intermetallic Pt6Zn8Al (R-3), (10-11) surface plane, 11.7 Å film / DFT (LDA) / average DOS within approximately ±0.2 eV of the Fermi level 0.355 states/eV per atom
intermetallic Hf5Zn (Cmmm) / HISS / average DOS within approximately ±0.2 eV of the Fermi level 0.638 states/eV per atom
intermetallic YbHg2 (P6/mmm) / DFT-r2SCAN (remark: doubtful) / average DOS within approximately ±0.2 eV of the Fermi level 1.815 states/eV per atom / average band velocity magnitude at EF 1.771 10⁵ m/s
intermetallic Ti2W (I4/mmm), (110) surface plane, 11.3 Å film / DFT-HSE06 / average DOS within approximately ±0.2 eV of the Fermi level 0.995 states/eV per atom